First-principles data

Task: estimate the r²SCAN+rVV10 with HSE06 band edges result for monoclinic AlNbO₄(201̄) with a rhombohedral Bi₂Te₃(0001) overlayer.
Answer: valence offset (film less substrate) 1.29 eV and conduction offset (film less substrate) -3.74 eV